Simulation summary

At the SCAN level, Br substituting for C in rock-salt NbC (Fm-3m) (1 in 16) shows a DOS near E_F (about ±0.4 eV) of 0.306 states/eV per atom. According to PET-OMat-S (machine-learned potential), ScNi2Ge3 (No. 139) has an average volume per atom of 15.8 Å^3/atom.